| Compound | Space group | Theory | Result | measured |
|---|---|---|---|---|
| Ba2Ac2GeSe2S | Pmma | r2SCAN | mass per unit volume 6.02 g/cm³; ΔE vs. competing phases 47 meV atom⁻¹; energy of cohesion 4.86 eV per atom; electronic density of states at the Fermi level N(EF) 0.10 per eV per atom | - |
| CeTaC2 | Pnma | r2SCAN | mass per unit volume 10.01 g/cm³; ΔE vs. competing phases 9 meV atom⁻¹; energy of cohesion 7.34 eV per atom; electronic density of states at the Fermi level N(EF) 0.59 per eV per atom | - |
| rhombohedral Ni5O12Ta3 | R-3, rhombohedral | r2SCAN+U | mass per unit volume 7.96 g/cm³; ΔE vs. competing phases 116 meV atom⁻¹ | - |
| CsTh2P3 | P-3m1 | r2SCAN+rVV10 | mass per unit volume 6.23 g/cm³; ΔE vs. competing phases 19 meV atom⁻¹; energy of cohesion 5.35 eV per atom | - |
| tetragonal Be2Cu2GaNi | I4/mmm, tetragonal | r2SCAN | mass per unit volume 7.05 g/cm³; ΔE vs. competing phases 52 meV atom⁻¹; energy of cohesion 4.01 eV per atom; electronic density of states at the Fermi level N(EF) 0.29 per eV per atom | - |
| orthorhombic NiScSi2 | Cmcm, orthorhombic | r2SCAN | mass per unit volume 4.51 g/cm³; ΔE vs. competing phases -11 meV atom⁻¹; energy of cohesion 5.27 eV per atom; electronic density of states at the Fermi level N(EF) 0.36 per eV per atom | - |
| monoclinic Li3NaO4Rb4 | Cm, monoclinic | r2SCAN+rVV10 | mass per unit volume 3.69 g/cm³; ΔE vs. competing phases 38 meV atom⁻¹; energy of cohesion 3.18 eV per atom | - |
| monoclinic Al3Ge2LiNa6O12 | Pc, monoclinic | r2SCAN | mass per unit volume 3.10 g/cm³; ΔE vs. competing phases 15 meV atom⁻¹; energy of cohesion 4.92 eV per atom | - |
| rhombohedral C3SbSnTa2Zr2 | R3m, rhombohedral | r2SCAN+rVV10 | mass per unit volume 9.30 g/cm³; energy of cohesion 7.07 eV per atom; electronic density of states at the Fermi level N(EF) 0.529 per eV per atom | - |
| rhombohedral Au2C2Ti3 | R-3m, rhombohedral | r2SCAN | mass per unit volume 9.92 g/cm³; ΔE vs. competing phases -10 meV atom⁻¹; energy of cohesion 5.94 eV per atom; electronic density of states at the Fermi level N(EF) 0.48 per eV per atom | - |
| hexagonal GeSi | P-6m2, hexagonal | r2SCAN | mass per unit volume 3.91 g/cm³; ΔE vs. competing phases 28 meV atom⁻¹; energy of cohesion 4.25 eV per atom | - |
| trigonal O2Ti | P321, trigonal | PBEsol | mass per unit volume 4.36 g/cm³; ΔE vs. competing phases 41 meV atom⁻¹ | O2Ti (phase not stated): density = 4.3 g/cm³ |